r²SCAN+D4 gives a substitutional Se impurity at the Cl site (Se_Cl) in K4HClBr2 (space group P2/m, No. 10) (1 in every 4 substituted) a net μ_spin per cell of 1 Bohr magnetons.
DFT-PBEsol gives a neutral vacancy on the Ag sublattice (V_Ag) in Ca2RhAgN (space group P4/mmm, No. 123) (30-atom simulation cell, with respect to the elemental phases) a defect formation enthalpy ΔHf of 0.5 eV.
DFT (r2SCAN) predicts that Ga substituting for Al (site 2 of 2) in TaCo4Al3 (space group I4/mmm) (1 in 12) has an energy of substitution of 0.6 eV.
r²SCAN+rVV10 gives CrMoCN (11-20) (space group P-3m1, No. 164) (film thickness 5.5 Å) (remark: doubtful) a WF of 4.3 eV.
DFT (r2SCAN) predicts that Sb substituting for Si (site 5 of 7) in GeSi15 (space group R3) (1 in 30) has a DOS near EF (about ±0.4 eV) of 0.179 states/eV per atom.
hybrid DFT (HSE06) gives Co4Zn (1 1 0) (space group I4/m, No. 87) (film thickness 7.8 Å) (remark: doubtful: the run may have ended in a false, metastable or unconverged electronic or spin state) a WF of 3.7 eV.
DFT-PBEsol predicts that a neutral Ag vacancy in AgCrTiS4 (space group I212121) (28-atom cell) has an average outward displacement of the defect's nearest neighbors of -0.131 Å and a maximum displacement of a host atom from its unrelaxed position of 0.292 Å.
AM05 predicts that a substitutional S impurity at the N site (S_N) (next to 6 Ta) in Ta3MoN2 (space group P3m1, No. 156) (1 in every 8 substituted) has a DOS near EF (about ±0.4 eV) of 0.560 states/eV per atom.